Calculated properties

| crystal | symmetry | case | measured | method | remark | result |
|---|---|---|---|---|---|---|
| MgO | Fm-3m | F on O's site next to N on O's site, charge 0, atom: N with 6 Mg at 2.04 to 2.08 Å, part of the defect | - | r2SCAN meta-GGA | - | ground-state partial charge on nitrogen from Bader analysis -2.30 e |
| a stack of MoS2, WS2 and WS2 (bottom to top) in AbA BcB CaC stacking | - | sites lettered from the bottom, anions in capitals, strained to a common lattice | - | rev-vdW-DF2 | not checked against measurements; this method probably binds layers somewhat too strongly | E_b per interface 22.42 meV/Å^2 |
| Mo(110) slab with a p(2×1) array of O adatoms in threefold-coordinated hollows (½ monolayer) | - | F atom (bonded to C; one of 3 alike) of intact adsorbed hexafluorobutadiene, areal coverage of 0.89 per square nanometer | - | RPBE ΔSCF on r2SCAN+rVV10 geometries | not checked against measurements; a bond of the surface opens | ΔE_B(F 1s) + Φ(adsorbate-free surface), relative to the average over 3 F bonded to C in gaseous C4F6 -3.03 eV |
| sapphire (Al2O3) | - | carbon–vacancy complex (CO–VO), spin-polarized, total moment 0 μB at charge state 0 and 1 μB at charge state -1 | - | r2SCAN meta-GGA | a lower electronic state was found; from an extrapolated curve; such barriers missed their lab check, and real ones can be far lower | hole capture barrier E_b (classical, CCD, initial charge state q = -1) 1.56 eV |
| SiH3N(CH3)2 on the Co/Si-terminated (100) surface of CoSi at an initial Cl coverage of 8.5 atoms nm⁻² | - | cell cross-section 1.17 nm^2 | - | r2SCAN+rVV10//rev-vdW-DF2 | the same calculation in rev-vdW-DF2 missed its lab check on clean surfaces; the surface itself rearranges; the slab's lower magnetic state isn't used | adsorbate binding energy (negative = attractive) -0.41 eV |
| pristine platinum (111) substrate | - | C atom (in C5O5W; bonded to O and W; C-O 1.13 Å, C-W 2.04 Å) of the adsorbed product of the step W(CO)6 → W(CO)5* + CO*, areal coverage of 0.94 per square nanometer | - | RPBE ΔSCF on r2SCAN+rVV10 geometries | its lab check passed, but had no case like this; the program warned about the relaxation's electronic state; the product may have lower forms; a charge-transfer final state, so the main line may lie higher | E_B(C 1s) (E_F = 0, calibrated to one experimental line) 285.77 eV |
| TaN | P-6m2 | Cl_i diffusion, Cl on a N site with the N atom pushed out at rest, highest saddle for 3D diffusion, Cl coordinated by 1 N, host N displaced from lattice sites | - | r2SCAN meta-GGA | - | Bader charge on Cl -0.52 e; Cl Bader volume 11.0 Å^3 |
| regular Si-Si bond with added OH near the interface of Si4O5N2 on Si(001) | - | 1.0 angstroms inside the silicon from interface 1 | - | HSE06 hybrid DFT | one site in one model; shallow levels aren't counted; a lower structure may be missing; the defect moves or rebonds away from this site | equilibrium charge state at E_F = E_VBM of Si 1 e; q at E_F = E_CBM of Si -1 e |
| GaAs | - | titanium at an interstitial site (Ti_i), net charge +2, S = 1 spin state, roughly trigonal (C_3v) | - | PBEsol on HSE06 geometries | - | integrated spin density summed over all As sites 0.33 electrons; integrated spin density summed over all Ga sites 0.24 electrons; integrated spin density summed over all Ti sites 1.44 electrons |
| one Cs atom on free-standing monolayer 1H-WSe2 with two neighbouring Se vacancies in the upper face | - | where it lands from above, in a periodic sheet of 79 atoms | - | r2SCAN+rVV10 | - | highest occupied eigenvalue aligned to the electrostatic vacuum potential on the atom's side -3.89 eV; absolute LUMO level on the vacuum scale, atom side -3.42 eV |
| Nb2O5 in the amorphous state | - | reaction Nb-O + H2 → Nb-H + H-O of one molecule with one Nb-O bond, one scissile bond of 3.99 Å selected for a low-lying transition state, with 6 O around the target Nb and 2 Nb around the leaving O, whose other bonds are at 55° and 167° to it | - | transition-state theory on r2SCAN+rVV10 | not checked against measurements; a learned potential made the glass; other bonds change too; may be several orders of magnitude too high; the search is unsure in glasses with a metal; reducing the cations instead may be far more favourable; the attacked bond doesn't fully break; no tunnelling or back reaction | log10 of the rate constant in s⁻¹ from the pre-reaction complex at 25 °C 2.4 |
| monoclinic Ga2O3 | - | iridium dopant on a gallium site (IrGa), Ga site type: 6 × O at mean 2.00 Å, spin polarization 1 μB at q = +1 and 0 μB at q = 0 | Ga2O3 (C2/m): defect level below the conduction band = 2.25 eV (single crystal, for Ir, deep donor, Ir3+/Ir4+, Ga(II) site, optical threshold, photoinduced IR absorption) | r2SCAN meta-GGA | this method missed its lab check | (+/0) defect level above the top of the valence band 1.65 eV; (+/0) defect level below the bottom of the conduction band 1.37 eV |